{"formula": "a-InGaZnO (In:Ga:Zn = 3:1:1)", "case": "O atom (bonded to 1 In and 2 Ga; to 2 In and 2 Ga without the defect; 2.66 Å from the defect) at an O vacancy (charge 0; the missing O was bonded to 3 In and 1 Ga; nearest metals In at 2.1 Å, In at 2.1 Å, Ga at 2.2 Å, In at 2.4 Å and In at 2.6 Å)", "xc": "HSE06 on r2SCAN geometries", "remark": "such values missed their lab check; a learned potential made the glass; it may ionize in a larger cell", "NQCC C_Q for ¹⁷O [MHz]": 4.64}